Simulation summary

rMGGAC gives Al4 Ga2 P3 Sb3 in P-4m2, #115 (-3.6% (001) biaxial strain, out-of-plane dimension fixed) a conduction-band effective mass of 0.28 m_0.